Q: What does DLPNO-CCSD(T)/CBS//B3LYP-D4 plus ωB97M-V/SMD solvation give for In–P bond cleavage in In(OH)₂(H₂O)-PH₂ (a cluster model of InP) by OH⁻ in aqueous solution (microsolvated by 3 additional H2O, c(etchant) = 1 mol/L, bond hydrolysis) (remark: this method missed its lab check; the change with temperature is unreliable; the metal has fewer neighbors than in many solids, so may react far more easily than its film; the metal may hold too few waters; ωB97M-V's barriers on metals are below measured ones)?
A: The log10 of the Eyring rate constant per bond (s⁻¹) at 80 °C and 1 M etchant is -3.2.

Q: What does rev-vdW-DF2 give for dissociation of adsorbed N₂H₄ into 2 adsorbed NH₂ on Mo(321) at a F precoverage of 10.8 nm⁻² (1.11 nm² surface supercell) (remark: not checked against measurements; the layer rearranges into a higher form than its reference, and a lower one may exist)?
A: The energy of reaction with all species adsorbed separately is -1.95 eV.

Task: estimate the optB88-vdW//rev-vdW-DF2 result for H₂O adsorbed on the (0001) surface of Ru precovered with 1.9 chd per nm² (1.59 nm² cell, chd: 1,3-cyclohexadiene) (remark: the same calculation in rev-vdW-DF2 missed its lab check on clean surfaces).
Answer: binding energy to the surface (negative if bound) -0.52 eV

Task: estimate the rev-vdW-DF2 result for the band of the Si-N stretch of NH2 bonded to Si (mixed with the antisymmetric Si-N stretch of NH bonded to two Si; 4 modes per cell) at the reacting site before the step N-H* + Hf(NMe2)4 → N-Hf(NMe2)3* + HNMe2 on β-Si₃N₄(10-10) with 4.5 NH₂/nm² and 4.5 NH/nm² (1.3 nm² supercell).
Answer: average length of the bonds undergoing the stretching vibration 1.742 angstrom

Q: What does HSE06 ΔSCF on r2SCAN geometries give for an O atom (of a hydroxyl; neighbours Ga at 1.84 Å (which has 4 O), Ga at 1.95 Å (5 O); H at 0.977 Å; 0.98 Å from the defect) at interstitial H (charge +1; as a hydroxyl; nearest metals Ga at 2.4 Å, Ga at 2.4 Å, Ga at 2.8 Å, Zn at 2.9 Å and Ga at 3.0 Å) in amorphous Ga-Zn mixed oxide with a molar Ga-to-Zn ratio of 5:1 (remark: a learned potential made the glass; without the cell's charged background, about 0.2 eV higher per unit of positive charge)?
A: The O 1s XPS binding energy shift vs. the mean over O atoms in the defect-free film is 1.95 eV.

Task: estimate the r2SCAN meta-GGA result for an O atom (bonded to 2 In and 2 Ga at 1.88 to 2.29 Å) in amorphous In-Ga mixed oxide with a molar In-to-Ga ratio of 3:1 (quenched, defect-free, sample ID 6) (remark: such values missed their lab check; a learned potential made the glass; the sign means little, as η is near 1).
Answer: NQCC C_Q for ¹⁷O -2.70 MHz and EFG asymmetry parameter η 0.93

Q: What does r2SCAN meta-GGA give for substitutional Ti–V_Al pair diffusion along the Σ3 (111)[1-10] symmetric tilt grain boundary in CsCl-type RhAl (remark: not checked against measurements)?
A: The migration barrier along [1-10] is 2.62 eV, the migration barrier along [11-2] is 2.62 eV, the migration barrier along the easiest direction, referenced to bulk is -0.28 eV and the migration barrier in the easiest direction minus the bulk's, plus the segregation energy is -1.31 eV.

Task: estimate the r2SCAN+rVV10 result for the reaction AsH2C(CH3)3(g) + Cl* → AsHC(CH3)3* + HCl(g) (exchange with a surface group; the molecule's H atom bonds to the surface group's Cl atom, and the rest of the molecule stays on the surface) at a surface Ga atom on otherwise pristine mixed-dimer GaP(001)(2×4) (next to one H-capped P atom, supercell area 2.36 nm²) (remark: not checked against measurements; the barrier may be largely the molecule's release from another site).
Answer: activation energy Ea measured from the adsorbed state 1.12 eV, barrier height measured from the separated reactants 0.03 eV, transition-state energy relative to the adsorbed products 0.18 eV and effective activation barrier E_eff (maximum height of any state above any preceding state, desorption included) 1.36 eV

Task: estimate the r2SCAN+rVV10 result for m-phase ZrO₂ (P21/c) containing magnesium at 3.12% and molybdenum at 3.12% of all cations (0 GPa, Zr₃₀MgMoO₆₄ quasirandom supercell, single configuration).
Answer: average length of bonds to Zr 2.139 angstrom

Task: estimate the r2SCAN+rVV10 result for the Ni monomer at an A step (square microfacet) on Rh(111) (remark: the slab's magnetism may be an artefact).
Answer: E(step foot) − E(terrace) -0.994 eV

Q: What does optB88-vdW//rev-vdW-DF2 give for the reaction AlH(CH3)2* → Al(CH3)2* + H* on Al-terminated θ-CuAl2(001) precovered with 2.2 hfac per nm² (1.83 nm² cell, hfac: hexafluoroacetylacetonate) (remark: the same calculation in rev-vdW-DF2 missed its lab check on clean surfaces' barriers; the layer has a lower arrangement that the search missed; counts from the reactant's rearranged layer; the search may have missed a lower arrangement of the layer; the clean surface's cell may differ in width)?
A: The transition-state destabilisation relative to the clean surface, both energies referenced to the gas (positive = less stable) is 0.17 eV.

Task: estimate the HISS result for Ga-on-Al substitutional defect near the amorphous Al₂O₃/amorphous InGa₃Zn₂O₈ heterointerface (a-Al₂O₃ side, 2.0 Å from interface 2, site with 4 O nearest neighbors) (remark: one site in one model; the same calculation in HSE06 missed its lab check).
Answer: +1/0 CTL referenced to the VBM of amorphous InGa₃Zn₂O₈ 1.40 eV